First-principles data

Calculations on an O atom (bonded to 4 In; 3.11 Å from the defect) at an O vacancy holding one H (charge -1; as H on metal; the missing O was bonded to 2 In and 1 Ga; nearest metals Ga at 1.9 Å, In at 2.3 Å, In at 2.3 Å, In at 3.3 Å and In at 3.5 Å) in amorphous 3:2:1 indium-gallium-zinc oxide with LAK on r²SCAN geometries (remark: such values missed their lab check; a learned potential made the glass; it may ionize in a larger cell; metals trap two of the electrons, and in HSE06 such forms are almost never as stable as charge +1) yield a ¹⁷O QCC (C_Q) of 2.20 MHz. With HSE06 on r²SCAN geometries, we obtain for an O atom (bonded to 1 In and 2 Ga; 3.55 Å from the defect) at interstitial H (charge -1; as H on metal; nearest metals Ga at 1.7 Å, In at 2.2 Å, Ga at 2.8 Å, Zn at 2.9 Å and In at 3.0 Å) in amorphous In-Ga-Zn oxide (In:Ga:Zn = 2:3:1) (remark: such values missed their lab check; a learned potential made the glass; usually not the lowest form at this charge; includes a lasting rearrangement of the glass) a ¹⁷O QCC (C_Q) of 3.70 MHz. With DFT (r2SCAN), we obtain for an O atom (bonded to 3 In and 1 Zn; to 4 In without the defect; 1.46 Å from the defect) at an O vacancy with one H 3.7 Å away (charge +1; as H on metal; the missing O was bonded to 3 In and 1 Zn; the metals nearest to the vacant site are Zn at 1.6 Å, In at 2.1 Å, In at 2.6 Å, Zn at 3.0 Å and In at 3.0 Å) in amorphous 5:1:3 indium-gallium-zinc oxide (remark: such values missed their lab check; a learned potential made the glass; the sign means little, as η is near 1) a ¹⁷O QCC (C_Q) of 3.02 MHz and an electric field gradient asymmetry parameter of 0.98. With LAK on r²SCAN geometries, we obtain for an O atom (bonded to 3 In and 1 Ga; 3.18 Å from the defect) at two interstitial H from a split H2 (charge 0; as one H on metal and a hydroxyl; the metals nearest to either H are In at 1.8 Å, Ga at 2.6 Å, In at 2.7 Å, In at 2.7 Å and In at 2.8 Å) in amorphous indium-gallium oxide (2:1 In:Ga) (remark: such values missed their lab check; a learned potential made the glass) a ¹⁷O QCC (C_Q) of 2.16 MHz. With LAK on r²SCAN geometries, we obtain for an O atom (bonded to 2 Ga and 2 Zn; 3.49 Å from the defect) at an O vacancy holding two H (charge +2; as one H on metal and a hydroxyl; the missing O was bonded to 2 Ga and 2 Zn; nearest metals Ga at 1.7 Å, Ga at 2.3 Å, Zn at 2.4 Å, Zn at 2.5 Å and Ga at 3.5 Å) in amorphous Ga-Zn oxide (Ga:Zn = 2:1) (remark: such values missed their lab check; a learned potential made the glass) a ¹⁷O QCC (C_Q) of 3.31 MHz. Calculations on an O atom (bonded to 1 Ga and 3 Zn; 3.31 Å from the defect) at an O vacancy with one H 2.4 Å away (charge -1; as H on metal; the missing O was bonded to 2 Ga and 1 Zn; the metals nearest to the vacant site are Zn at 1.4 Å, Ga at 1.4 Å, Ga at 2.0 Å, Zn at 3.4 Å and Zn at 3.7 Å) in amorphous phase of InGaZnO₄ (3 K/ps quench) with DFT (r2SCAN) (remark: such values missed their lab check; a learned potential made the glass; it may ionize in a larger cell; metals trap two of the electrons, and in HSE06 such forms are almost never as stable as charge +1) yield a ¹⁷O QCC (C_Q) of -2.78 MHz and an electric field gradient asymmetry parameter of 0.52. Calculations on an O atom (bonded to 2 In and 2 Zn at 2.00 to 2.20 Å) in amorphous 1:1:4 indium-gallium-zinc oxide (defect-free, melt-quenched sample 6) with HSE06 on r²SCAN geometries (remark: such values missed their lab check; a learned potential made the glass) yield a ¹⁷O QCC (C_Q) of 2.47 MHz. Calculations on an O atom (bonded to 2 Ga and 1 Zn; 2.74 Å from the defect) at an O vacancy holding two H (charge 0; as two H on metals; the missing O was bonded to 3 Ga; nearest metals Ga at 1.7 Å, Ga at 1.9 Å, Ga at 2.0 Å, Ga at 3.2 Å and Zn at 3.2 Å) in amorphous Ga-Zn oxide (Ga:Zn = 5:1) with HSE06 on r²SCAN geometries (remark: such values missed their lab check; a learned potential made the glass; includes a lasting rearrangement of the glass) yield a ¹⁷O QCC (C_Q) of 6.72 MHz. Calculations on an O atom (bonded to 3 Ga; 2.83 Å from the defect) at an O vacancy holding two H (charge +2; as one H on metal and a hydroxyl; the missing O was bonded to 1 In, 1 Ga and 1 Zn; nearest metals Ga at 2.0 Å, In at 2.2 Å, Zn at 2.2 Å, Ga at 3.2 Å and Ga at 3.8 Å) in amorphous In-Ga-Zn oxide (In:Ga:Zn = 1:4:1) with LAK on r²SCAN geometries (remark: such values missed their lab check; a learned potential made the glass) yield a ¹⁷O QCC (C_Q) of 5.11 MHz. Calculations on an O atom (bonded to 2 In, 1 Ga and 1 Zn; 3.23 Å from the defect) at an O vacancy (charge 0; the missing O was bonded to 2 In and 1 Ga; nearest metals In at 1.3 Å, In at 1.9 Å, Ga at 2.6 Å, Zn at 3.1 Å and In at 3.9 Å) in amorphous 4:1:1 indium-gallium-zinc oxide with LAK on r²SCAN geometries (remark: such values missed their lab check; a learned potential made the glass) yield a ¹⁷O QCC (C_Q) of 2.64 MHz. With HSE06 on r²SCAN geometries, we obtain for an O atom (bonded to 2 In and 2 Zn; 3.14 Å from the defect) at interstitial H (charge -1; as H on metal; nearest metals Zn at 1.7 Å, Zn at 1.7 Å, In at 3.2 Å, In at 3.2 Å and Zn at 3.5 Å) in amorphous 2:1:2 indium-gallium-zinc oxide (remark: such values missed their lab check; a learned potential made the glass; usually not the lowest form at this charge) a ¹⁷O QCC (C_Q) of 1.65 MHz. Calculations on an O atom (bonded to 2 In and 2 Zn; 1.60 Å from the defect) at an O vacancy holding two H (charge +2; as one H on metal and a hydroxyl; the missing O was bonded to 3 In and 1 Zn; nearest metals Zn at 1.8 Å, In at 2.2 Å, In at 2.3 Å, In at 2.8 Å and In at 3.0 Å) in amorphous indium-zinc oxide (1:1 In:Zn) with LAK on r²SCAN geometries (remark: such values missed their lab check; a learned potential made the glass) yield a ¹⁷O QCC (C_Q) of 1.78 MHz. Calculations on an O atom (bonded to 1 In and 2 Ga at 1.86 to 2.32 Å) in amorphous indium-gallium oxide (1:2 In:Ga) (defect-free, melt-quenched sample 7) with DFT (r2SCAN) (remark: such values missed their lab check; a learned potential made the glass; the sign means little, as η is near 1) yield a ¹⁷O QCC (C_Q) of -4.12 MHz and an electric field gradient asymmetry parameter of 0.93. Calculations on an O atom (bonded to 2 Ga and 1 Zn; 2.88 Å from the defect) at an O vacancy holding one H (charge +1; as H on metal; the missing O was bonded to 1 Ga and 3 Zn; nearest metals Zn at 1.7 Å, Zn at 2.0 Å, Ga at 2.1 Å, Zn at 2.9 Å and Ga at 3.4 Å) in amorphous Ga-Zn oxide (Ga:Zn = 1:1) with DFT (r2SCAN) (remark: such values missed their lab check; a learned potential made the glass) yield a ¹⁷O QCC (C_Q) of 5.35 MHz and an electric field gradient asymmetry parameter of 0.40. With HSE06 on r²SCAN geometries, we obtain for an O atom (bonded to 3 Ga; 2.79 Å from the defect) at an O vacancy (charge +2; the missing O was bonded to 3 Ga; nearest metals Ga at 2.1 Å, Ga at 2.5 Å, Ga at 2.8 Å, Ga at 3.1 Å and Ga at 3.2 Å) in amorphous indium-gallium oxide (1:5 In:Ga) (remark: such values missed their lab check; a learned potential made the glass) a ¹⁷O QCC (C_Q) of 5.70 MHz. With HSE06 on r²SCAN geometries, we obtain for an O atom (bonded to 2 In and 2 Zn at 2.01 to 2.13 Å) in amorphous In-Zn oxide (In:Zn = 2:1) (defect-free, quenched sample 6) (remark: such values missed their lab check; a learned potential made the glass) a ¹⁷O QCC (C_Q) of -2.49 MHz.